When a Sb_Cu center (site 2 of 2) in famatinite-type Cu3AsSe4 (1 in 12) is calculated with HSE06, the average DOS within approximately ±0.4 eV of the Fermi level is 0.103 states/eV per atom.
When Bi substituting for S (site 8 of 8) in Cd3HgS4 in P1 (1 in 16) is calculated with HSE06 (remark: doubtful), the net spin magnetisation per cell is 1 μB and the maximum spin magnetic moment on a single atom is 0.283 μB.
When YAu6Al in C2/m is calculated with PBEsol, the lowest zone-center optical phonon frequency (negative if imaginary) is 52.65 cm-1.
When In2AlAs3 in Cmc21 is calculated with HSE06, the crystal density is 5.043 g/cm^3, the mean nearest-neighbour distance is 2.518 Å, the unit cell dimension a is 12.61 Å, the b lattice parameter is 7.283 Å, the lattice parameter c is 6.903 Å and the mean nearest-neighbour (NN) distance of indium for a coordination number of 4 is 2.642 Å.
When the Ga2NiBa (001) surface in Cmcm (7.1 Å film) is calculated with r2SCAN, the γ_surf is 0.9 J/m².
When the AuRbSeS2 (100) surface in C2/c (12.1 Å film) is calculated with MS0, the ionization potential (IP) is 5.1 eV.
When a (0001)-oriented slab of CuPt2 (about 13 Å thick, with Ni for the outermost Pt) is calculated with PBEsol, the mean nearest-neighbour distance is 2.504 Å, the geometric thickness (center to center of the outermost atoms) is 10.36 Å and the substituent–host nearest-neighbor distance in the film is 2.441 Å.
We ran PET-OMat-S (machine-learned potential) on the Sn6Au3Ni2Pd (10-10) surface in P-3m1 (7.1 Å film) and found that its γ_surf is 0.7 J/m².
We ran r2SCAN on SnMgSi2O7 in C2 and found that its unit cell dimension a is 6.489 Å, its b lattice parameter is 8.375 Å and its lattice parameter c is 4.686 Å.
We ran MS-B86bl on a Sb_Nb center in W2NbS3Se3 in P3m1 (1 in 4) (remark: doubtful: it includes the strain energy of another functional's geometry) and found that its energy of substitution is 4.4 eV.
We ran PET-OMAD-S (machine-learned potential) on SrAu2Ga in P63/mmc and found that its heat of formation is -0.6 eV/atom.
We ran PBEsol on the (100) surface of TaMoO4 in I41md (6.9 Å film) and found that its vacuum work function is 5.0 eV.
We ran HISS on Sc2Rh4Ag2B in I4/mmm and found that its mean atomic volume is 15 A^3/atom.
When PbCsAs in R3m is calculated with PBEsol (remark: doubtful: it relaxed to a cell whose proportions differ from the given one's by over 8%), the me* is 0.44 m₀.
We ran LDA on the TiHf2Ge2 (101) surface in P4/mbm (9.8 Å film) and found that its average DOS within approximately ±0.2 eV of the Fermi level is 1.004 states/eV per atom.
When RhScLaSi2 in I-4m2 is calculated with r2SCAN, the average DOS within approximately ±0.2 eV of the Fermi level is 0.487 states/eV per atom.
We ran rev-vdW-DF2 on a neutral Vac_C center (next to 3 Hf and 3 Ta) in Ta2Hf5C7 in P-1 (28-atom cell, from the pure elements) (remark: doubtful: it includes the strain energy of another functional's geometry) and found that its formation energy is 1.6 eV.
We ran TASK on the CdBeO2 (110) surface in I-42d (8.2 Å film) and found that its EA is 2.8 eV.
When the Ni3Pt2Fe2 (001) surface in I4/mmm (12.4 Å film) is calculated with BLYP+SOC, the vacuum work function is 4.6 eV.
When TlLi2I2Cl in I-42m is calculated with HISS, the me* is 0.47 m₀.
When the Pt3CoFe4 (100) surface in I4/mmm (7.5 Å film) is calculated with r2SCAN, the average DOS within approximately ±0.2 eV of the Fermi level is 0.697 states/eV per atom, the DOS spin polarization near EF is -58.00 % and the maximum spin magnetic moment on a single atom is 3.393 μB.
We ran LDA on the Al6Au2Pd (100) surface in Immm (8.5 Å film) and found that its calculated energy band gap is 0.0 eV.
When the Al (001) surface in P4132 (6.9 Å film) is calculated with HSE06 (remark: doubtful: it includes the strain energy of another functional's geometry), the γ_surf is 0.9 J/m². Experimentally, Al (Fm-3m) has a mean surface energy of 0.98 J/m² (crystal-vapor).
When Y6C2PS3 in C2/m is calculated with TASK, the average DOS within approximately ±0.4 eV of the Fermi level is 0.151 states/eV per atom.